Simulation summary

When the Sc/Si-terminated ScSi(010) surface with a layer of adsorbed CH₃O (lattice parameters c < a < b) (1.16 nm² cell) is calculated with optB88-vdW//rev-vdW-DF2 (remark: not checked against measurements; the surface itself rearranges; the program warned about an electronic state), the mean formation energy per adsorbate (7.7 per nm², against CH4(g), H2O(g) and H2(g)) is -0.74 eV and the mean formation energy per adsorbate (8.6 per nm², against CH4(g), H2O(g) and H2(g)) is -0.65 eV. We ran ωB97M-V//ωB97X-D3(BJ) on the gas-phase reaction HfOF⁻ → HfF + O⁻ (remark: not checked against measurements) and found that its dissociation energy at 0 K is 7.49 eV. We ran PBE0-D3(BJ)//ωB97X-D3(BJ) on the gas-phase dissociative ionization e⁻ + GeCl(NH2) → GeCl + NH2⁺ + 2 e⁻ (remark: not checked against measurements) and found that its thermochemical threshold energy at 0 K is 14.77 eV. When Mo((CH3)3CN)(N(CH3)2)2 adsorbed on Mo(110) precovered with 9.1 O per nm² (1.75 nm² cell) is calculated with optB88-vdW//rev-vdW-DF2 (remark: the same calculation in rev-vdW-DF2 missed its lab check on clean surfaces), the formation energy (against Mo(s), CH4(g), NH3(g) and H2(g)) is 3.86 eV and the change in adsorption energy from the clean surface (positive if weaker) is 0.68 eV. When gaseous OsH (name: osmium monohydride) is calculated with ωB97M-V//ωB97X-D3(BJ), the ground-state spin multiplicity is 4. When NiAl thermal ALD on Al/Ni-terminated NiAl(110) using Ni(CH₂CHCH₂)₂ followed by AlH₃(N(CH₃)₃) (doses: 10 Pa for 2 s then 100 Pa for 10 s, with 5 s purges) is calculated with a mean-field microkinetic model on optB88-vdW//rev-vdW-DF2 (worse than guessing on published processes) (remark: this model missed its lab check; growth from the precursor alone may be false; the model has no sink for the precursor's carbon, so any that stays limits growth; the cycles deposit an excess of the co-reactant's metal, off the film's composition; the amount may depend on the film's assumed reach; the co-reactant alone keeps depositing its own metal), the net Al growth per cycle (300 °C) is 1.2e+07 atoms/nm², the net Ni growth per cycle (300 °C) is 5.1 atoms/nm², the net Al growth per cycle (400 °C) is 1.1e+07 atoms/nm² and the net Ni growth per cycle (400 °C) is 4.3 atoms/nm². When the gas-phase reaction WCl4 → WCl3 + Cl is calculated with RPBE//PBE0-D3(BJ), the reaction enthalpy at 298 K is 352.8 kJ/mol. We ran ωB97X-D3(BJ) on gaseous Ta(NtBu)Br (name: bromo(tert-butylimido)tantalum) (remark: a ground state's spin is unsure) and found that its zero-point energy is 3.478 eV. We ran ωB97M-V//ωB97X-D3(BJ) on gaseous InMe(O2CH) (name: (formato)(methyl)indium) and found that its In 5s share of the orbital emptied by vertical ionization is 33 %, its In 5p share of the orbital emptied by vertical ionization is 31 %, its C 2p share of the orbital emptied by vertical ionization is 19 %, its O 2p share of the orbital emptied by vertical ionization is 6 %, its share of the orbital emptied by vertical ionization that lies outside the free atoms' occupied shells is 6 % and its root-mean-square radius of the orbital emptied by vertical ionization is 1.9 Å. We ran scalar-relativistic Hartree-Fock on the chlorine–osmium neutral-atom pair in isolation (lowest electronic state found, relative to the separate atoms) (remark: not checked against measurements; lacks spin-orbit coupling, which matters here) and found that its interaction energy (1.6 Å apart) is 7.602 eV, its interaction energy (1.8 Å apart) is 1.423 eV and its interaction energy (2 Å apart) is -1.293 eV. When an O atom (bonded to 2 In and 1 Ga; 3.05 Å from the defect) at interstitial H (charge -1; as H on metal; nearest metals Ga at 1.7 Å, In at 1.9 Å, Zn at 2.7 Å, In at 3.1 Å and Zn at 3.2 Å) in amorphous mixed oxide of indium, gallium and zinc in the atomic proportions 1:1:2 is calculated with LAK on r2SCAN geometries (remark: such values missed their lab check; a learned potential made the glass; usually not the lowest form at this charge), the quadrupole coupling C_Q of ¹⁷O is 3.74 MHz. We ran LAK on r2SCAN geometries on an O atom (bonded to 1 In, 1 Ga and 2 Zn; 2.86 Å from the defect) at an O vacancy holding one H (charge -1; as H on metal; the missing O was bonded to 1 In, 1 Ga and 1 Zn; nearest metals Ga at 1.8 Å, Zn at 2.0 Å, In at 2.5 Å, Zn at 3.0 Å and Zn at 3.3 Å) in amorphous mixed oxide of indium, gallium and zinc in the atomic proportions 2:1:2 (remark: such values missed their lab check; a learned potential made the glass; it may ionize in a larger cell; metals trap two of the electrons, and in HSE06 such forms are almost never as stable as charge +1; includes a lasting rearrangement of the glass) and found that its quadrupole coupling C_Q of ¹⁷O is -2.78 MHz. When bis(ethylcyclopentadienyl)ruthenium adsorbed on a full inhibitor layer of benzoic acid (bound by PhCOOH + NH2* → C7H5O2* + NH3; 4.3 per nm²), less one molecule per cell, on amorphous Si₃N₄ surface with 4.3 NH₂ nm⁻² and 4.3 NH nm⁻² (1.16 nm² cell) is calculated with transition-state theory on rev-vdW-DF2//r2SCAN+rVV10 (remark: not checked against measurements; one patch of a glass that a learned potential made; the slab has a lower form; with estimated vibrations), the Arrhenius activation energy of molecular desorption (250 °C) is 0.60 eV, the log10 of the rate constant of molecular desorption in s⁻¹ (150 °C) is 11.1 and the log10 of the rate constant of molecular desorption in s⁻¹ (250 °C) is 12.5. When the reaction acetone → C3H5O* + H* (by C-H scission, with the H going to the surface's N) on clean TiN(100) (1.16 nm² cell) is calculated with r2SCAN+rVV10 (remark: its electronic state is in doubt), the H-N distance at the transition state (a bond that the reaction forms) is 1.32 Å, the C-H distance at the transition state (a bond that the reaction breaks) is 1.43 Å and the lower bound on the transition state's imaginary frequency is 1300 cm-1. When the gas-phase dissociative ionization e⁻ + BF3(py) → BF2(py)⁺ + F + 2 e⁻ (py: pyridine) is calculated with PBE0-D3(BJ)//ωB97X-D3(BJ) (remark: not checked against measurements), the thermochemical threshold energy at 0 K is 11.61 eV. We ran r²SCAN on an O atom (bonded to 2 In and 2 Zn; 2.67 Å from the defect) at an O vacancy holding one H (charge +1; as H on metal; the missing O was bonded to 2 In and 1 Zn; nearest metals Zn at 1.9 Å, In at 2.1 Å, In at 2.3 Å, Ga at 3.2 Å and Ga at 3.3 Å) in amorphous InGaZnO₄ generated with a cooling rate of 270 K/ps (remark: such values missed their lab check; a learned potential made the glass) and found that its quadrupole coupling C_Q of ¹⁷O is 3.12 MHz and its field-gradient asymmetry η is 0.60. We ran r²SCAN on wurtzite AlN alloyed with B at 4.17% of the cation sites (stress-free, one quasi-random Al46B2N48 cell, single domain) (remark: the same calculation in r2SCAN+rVV10 missed its lab check) and found that its piezoelectric constant d33 is 4.7 pm/V, its piezoelectric constant d31 is -1.9 pm/V, its piezoelectric constant d15 is -2.0 pm/V and its piezoelectric constant d33,f of a clamped film (along c) is 3.63 pm/V. We ran RPBE on V_O near the a-HfO₂/a-InGa₃Zn₂O₈ interface (0.2 Å into the amorphous HfO2 from interface 1, total charge 0, reaction: the O vacancy + H2 → 2 H on its cations) (remark: one path at one site in one model; the products have a lower arrangement; not checked against measurements) and found that its energy of the final state relative to the neutral site alone and H2 in the gas is 1.19 eV. We ran ωB97M(2)//PBE0-D3(BJ) on the gas-phase reaction TiCp2(NMe2)2 → TiCp2H(NMe2) + MeN=CH2 (remark: not checked against measurements) and found that its reaction enthalpy at 298 K is 112.5 kJ/mol. We ran r2SCAN + T-matrix and Boltzmann transport on interstitial Al in zinc-blende GaAs (space group F-43m) (charge +3, no free-carrier scattering, 1e20 defects/cm³) (remark: this method missed its lab check on dopants that give free carriers; the defect's scattering is probably a little low) and found that its mean phonon-defect scattering rate (0.5 THz) is 0.0097 ns⁻¹, its mean phonon-defect scattering rate (1 THz) is 0.26 ns⁻¹, its mean phonon-defect scattering rate (1.5 THz) is 4.2 ns⁻¹, its mean phonon-defect scattering rate (2 THz) is 65 ns⁻¹, its mean phonon-defect scattering rate (3 THz) is 51 ns⁻¹ and its mean phonon-defect scattering rate (4 THz) is 230 ns⁻¹. When an O atom (bonded to 4 In; 3.48 Å from the defect) at interstitial H (charge -1; as H on metal; nearest metals Zn at 1.7 Å, In at 1.8 Å, In at 3.1 Å, Zn at 3.1 Å and In at 3.3 Å) in amorphous In-Zn oxide (In:Zn = 1:1) is calculated with HSE06 on r2SCAN geometries (remark: such values missed their lab check; a learned potential made the glass; usually not the lowest form at this charge; includes a lasting rearrangement of the glass), the quadrupole coupling C_Q of ¹⁷O is -1.21 MHz. We ran r2SCAN+rVV10//rev-vdW-DF2 on CHC surface species on a Mo₅Si₃(110) slab with silicon termination (remark: the same calculation in rev-vdW-DF2 missed its lab check) and found that its formation energy (against CH4(g) and H2(g)) is 3.09 eV. When an O atom (bonded to 1 In and 3 Zn; 3.57 Å from the defect) at an O vacancy (charge 0; the missing O was bonded to 4 Zn; nearest metals Zn at 1.4 Å, Zn at 1.7 Å, Zn at 2.1 Å, Zn at 2.5 Å and Zn at 3.6 Å) in a-InZnO (In:Zn = 1:5) is calculated with r²SCAN (remark: not checked against measurements; a learned potential made the glass; with the core hole its sign may differ), the initial-state O 1s binding-energy shift (relative to its element's mean in the defect-free film) is -0.02 eV and the initial-state O 1s binding-energy shift (relative to the same atom without the defect) is -0.02 eV. We ran r2SCAN+rVV10 on the reaction Si-C + H2O → Si-OH + H-C of one molecule with one Si-C bond in hydrogen-free silicon oxycarbide glass with 9 atomic percent carbon (simulated as Si₄₂C₁₀O₆₄) (mean over 3 typical bonds) (remark: this method missed its lab check on reaction energies; the glass is a bond-switching model) and found that its reaction energy (from the free gas and the empty glass, negative if favourable) is 0.58 eV.